Computed values

Task: estimate the r2SCAN+rVV10 result for BaCaS2 in R-3m.
Answer: splitting of the top two valence bands 0.03 eV

Q: What does r2SCAN+rVV10 give for Ca2KCsSb2 in P4mm?
A: The splitting of the top two valence bands is 0.08 eV.

Q: What does r2SCAN give for BiRa2RbO5 in Immm?
A: The splitting of the top two valence bands is 0.06 eV.

Task: estimate the r2SCAN+rVV10 result for Ba2SmInSe5 in Cmc21.
Answer: splitting of the top two valence bands 0.00 eV

Task: estimate the r2SCAN result for Pa2AcLaO8 in I-4m2.
Answer: splitting of the top two valence bands 0.20 eV

Task: estimate the r2SCAN result for Ge5Si11 in Cm.
Answer: splitting of the top two valence bands 0.00 eV

Task: estimate the r2SCAN+rVV10 result for CuLi2KI4 in I-42m.
Answer: splitting of the top two valence bands 0.00 eV

Q: What does r2SCAN+rVV10 give for HgRbBrF2 in P2_1/m?
A: The splitting of the top two valence bands is 0.14 eV.

Task: estimate the r2SCAN+rVV10 result for C20H18N2O6 in P-1.
Answer: splitting of the top two valence bands 1.66 eV

Task: estimate the r2SCAN+rVV10 result for BiSr4NTe in I4mm.
Answer: splitting of the top two valence bands 0.00 eV

Task: estimate the r2SCAN result for WTl6O12 in R-3.
Answer: splitting of the top two valence bands 0.00 eV

Task: estimate the r2SCAN+rVV10 result for LaCsTe2 in P6_3/mmc.
Answer: splitting of the top two valence bands 0.00 eV

Task: estimate the r2SCAN+rVV10 result for ZrSc2Cs2Se6 in C2/m.
Answer: splitting of the top two valence bands 0.00 eV

Task: estimate the r2SCAN+rVV10 result for InScSrCl6 in P-31c.
Answer: splitting of the top two valence bands 0.36 eV

Q: What does r2SCAN+rVV10 give for C16H16N2O4Se in C2/c?
A: The splitting of the top two valence bands is 0.14 eV.

Task: estimate the r2SCAN+rVV10 result for ZnAu2I4 in I-42m.
Answer: splitting of the top two valence bands 0.00 eV

Task: estimate the r2SCAN+rVV10 result for Ga2I3 in P2_1/c.
Answer: splitting of the top two valence bands 0.00 eV

Task: estimate the r2SCAN+rVV10 result for C32H26N2O12 in P-1.
Answer: splitting of the top two valence bands 0.14 eV

Task: estimate the r2SCAN+rVV10 result for C2H7N4NaO2 in Pnma.
Answer: splitting of the top two valence bands 0.00 eV

Q: What does r2SCAN+rVV10 give for SrTe3S6 in Cmc2_1?
A: The splitting of the top two valence bands is 0.03 eV.

Q: What does r2SCAN+rVV10 give for K3SbSe4 in R3c?
A: The splitting of the top two valence bands is 0.00 eV.

Q: What does r2SCAN give for NaYS2O8 in P2_1/m?
A: The splitting of the top two valence bands is 0.00 eV.

Q: What does r2SCAN+rVV10 give for RaHAt in P4/nmm?
A: The splitting of the top two valence bands is 0.71 eV.

Q: What does r2SCAN give for CrAg2O4 in Fddd?
A: The splitting of the top two valence bands is 0.07 eV.